vdW-DF3-opt1 gives a neutral In vacancy in Ir3InB [Pm-3m] (40-atom cell) a density of states within about 0.4 eV of the Fermi energy of 0.458 states/eV per atom. HSE06 hybrid DFT gives Mn2FeCo [Pmm2] a density of states within about 0.4 eV of the Fermi energy of 0.730 states/eV per atom. r2SCAN meta-GGA predicts that a N atom occupying a Se lattice site (N_Se) (next to 1 Ta and 2 W) in Ta₂NbWSe₈ [Pmm2, orthorhombic] (substituted fraction x = 1/16) has a density of states within about 0.4 eV of the Fermi energy of 0.498 states/eV per atom. DFT-LDA predicts that a neutral Ge vacancy in Ga2GeBi [I-42d] (32-atom cell) has a density of states within about 0.4 eV of the Fermi energy of 0.515 states/eV per atom. r2SCAN+SOC gives a neutral Pt vacancy in BaPt2As2 [I4/mmm] (25-atom cell) a density of states within about 0.4 eV of the Fermi energy of 0.391 states/eV per atom. HSE06+D3(BJ) gives MoVS3Te [P-6m2] a density of states within about 0.4 eV of the Fermi energy of 0.140 states/eV per atom, a DOS spin polarization near EF of 31.40 % and a maximum site-projected spin moment of 1.205 μB. WC predicts that BaZn2Al2Ga3 [Cm] has a density of states within about 0.4 eV of the Fermi energy of 0.284 states/eV per atom. HISS predicts that a neutral In self-interstitial (Inᵢ) in La₂Pd₃InSn₄ [P4̄m2, tetragonal] (30 atoms/cell) has a density of states within about 0.4 eV of the Fermi energy of 0.321 states/eV per atom. HSE06 hybrid DFT predicts that a neutral Ga-on-Rh antisite (Ga_Rh) in Ir₂RhGa₆ [P3̄m1, trigonal] (36 atoms/cell) has a density of states within about 0.4 eV of the Fermi energy of 0.356 states/eV per atom. HSE06 hybrid DFT predicts that a neutral missing In atom (v_In) in Mg₉In₂Sn [P4/mmm, tetragonal] (24 atoms/cell) has a density of states within about 0.4 eV of the Fermi energy of 0.341 states/eV per atom. r2SCAN+D3(BJ)-ATM predicts that a Cl atom occupying a S lattice site (Cl_S) in Zr₂AgS₄ [Fd3̄m, cubic] (substituted fraction x = 1/32) has a density of states within about 0.4 eV of the Fermi energy of 0.401 states/eV per atom. r2SCAN+rVV10 gives a neutral Zr-on-Cu antisite (Zr_Cu) in Zr₃PdCu₂Al₃ [P31m, trigonal] (27 atoms/cell) a density of states within about 0.4 eV of the Fermi energy of 0.571 states/eV per atom. optB88-vdW predicts that a Sn atom occupying an Al lattice site (Sn_Al) (2-fold site) in BaMn₂Al₉ [P6/mmm, hexagonal] (with 11.1% tin) has a density of states within about 0.4 eV of the Fermi energy of 0.493 states/eV per atom, a DOS spin polarization near EF of -30.71 %, a total spin magnetic moment of the cell of 2.221 μB and a maximum site-projected spin moment of 1.170 μB. AM05 gives a Sn atom occupying a Hf lattice site (Sn_Hf) (site 3 of 5) in Hf₄InN [P2/m, monoclinic] (with 6.25% tin) (remark: doubtful: the average over energy may be far from the value at the Fermi level itself, and can even change the other way) a density of states within about 0.4 eV of the Fermi energy of 0.597 states/eV per atom. DFT-LDA gives HfNiSi₂ [P2₁/m, monoclinic] a density of states within about 0.4 eV of the Fermi energy of 0.243 states/eV per atom. rev-vdW-DF2 gives Mo substituting for Ir in NbIr3 [Pm-3m] (1 in 24) a density of states within about 0.4 eV of the Fermi energy of 0.492 states/eV per atom. HSE06 hybrid DFT gives Co₂Zr₃Si₄ [C2/m, monoclinic] a density of states within about 0.4 eV of the Fermi energy of 0.401 states/eV per atom. vdW-DF3-opt1 predicts that an O atom occupying a N lattice site (O_N) (site 4 of 4) in ordered Ta₁.₇₅Nb₀.₂₅N [P3m1, trigonal] (substituted fraction x = 1/16) has a density of states within about 0.4 eV of the Fermi energy of 0.442 states/eV per atom. DFT (PBEsol) gives Sc₃RhCu₂ [P3̄m1, trigonal] a density of states within about 0.4 eV of the Fermi energy of 0.703 states/eV per atom, a Hill-averaged shear modulus GH of 42.41 GPa, a VRH-averaged elastic modulus E of 113.2 GPa, a second-order elastic constant C11 of 176.4 GPa, a second-order elastic constant C12 of 87.35 GPa and a second-order elastic constant C13 of 78.71 GPa. DFT (PBEsol) gives a neutral missing Ni atom (v_Ni) (9-fold site) in Sc₃Ni₂In₄ [P6̄, hexagonal] (27 atoms/cell) a density of states within about 0.4 eV of the Fermi energy of 0.499 states/eV per atom. r2SCAN meta-GGA gives a Mn atom occupying an Al lattice site (Mn_Al) in D03 Cu₃Al (substituted fraction x = 1/8) a density of states within about 0.4 eV of the Fermi energy of 0.275 states/eV per atom, a DOS spin polarization near EF of -5.43 %, a total spin magnetic moment of the cell of 4.399 μB and a maximum site-projected spin moment of 4.100 μB. DFT (PBEsol) predicts that TaNiGe [Pnma, orthorhombic] has a density of states within about 0.4 eV of the Fermi energy of 0.547 states/eV per atom. r2SCAN-L gives Bi substituting for P in MnP-type WP [Pnma] (1 in 16) a density of states within about 0.4 eV of the Fermi energy of 0.505 states/eV per atom. vdW-DF3-opt2 gives a neutral missing Ag atom (v_Ag) (site 1 of 4) in Ag₉Zn₂Al [P4/mmm, tetragonal] (24 atoms/cell) (remark: doubtful) a density of states within about 0.4 eV of the Fermi energy of 0.276 states/eV per atom. DFT (PBEsol) gives Co substituting for Fe in Fe2AlGe [Fm-3m] (1 in 16) a density of states within about 0.4 eV of the Fermi energy of 0.825 states/eV per atom and a maximum site-projected spin moment of 0.000 μB. r2SCAN meta-GGA gives a Na atom occupying a Sr lattice site (Na_Sr) in SrZrPI [R3m, rhombohedral] (substituted fraction x = 1/7) (remark: doubtful: the average over energy may be far from the value at the Fermi level itself, and can even change the other way) a density of states within about 0.4 eV of the Fermi energy of 0.475 states/eV per atom. DFT (PBEsol) predicts that As substituting for P (next to 3 Cu and 6 Mn) in La2Cu9Mn3P7 [P-6] (1 in 14) (remark: not the ground state) has a density of states within about 0.4 eV of the Fermi energy of 0.432 states/eV per atom, a DOS spin polarization near EF of -11.50 %, a total spin magnetic moment of the cell of 20.49 μB and a maximum site-projected spin moment of 3.113 μB. OFR2 predicts that a Pd atom occupying an Au lattice site (Pd_Au) in La₂AuIn₈ [P4/mmm, tetragonal] (substituted fraction x = 1/4) has a density of states within about 0.4 eV of the Fermi energy of 0.451 states/eV per atom. HSE06 hybrid DFT predicts that a substitutional Zr atom (Zr_Cr) (12-fold site) in δ-chromium metal (substituted fraction x = 1/32) has a density of states within about 0.4 eV of the Fermi energy of 0.517 states/eV per atom. optB88-vdW predicts that a Bi atom occupying a Sb lattice site (Bi_Sb) (next to 3 Ca, 1 Hf and 2 Zr) in ordered CaHf₀.₅Zr₀.₅Sb₂ [P2/m, monoclinic] (substituted fraction x = 1/16) has a density of states within about 0.4 eV of the Fermi energy of 0.258 states/eV per atom. r2SCAN+rVV10 predicts that hexagonal tungsten monocarbide has a density of states within about 0.4 eV of the Fermi energy of 0.145 states/eV per atom. r2SCAN meta-GGA predicts that a Hf atom occupying a Cr lattice site (Hf_Cr) in Ta₂CrC₃ [P3̄m1, trigonal] (substituted fraction x = 1/8) (remark: doubtful: two programs disagree under PBEsol) has a density of states within about 0.4 eV of the Fermi energy of 0.263 states/eV per atom and a total spin magnetic moment of the cell of 16.97 μB.